Sr2ZnOsO6 (Fm-3m), on the lattice of Sr2CdOsO6
functional: PBEsol
mean nearest-neighbor separation: 2.161 Å
⟨d⟩ from the Zn site to its 6 NNs: 2.144 Å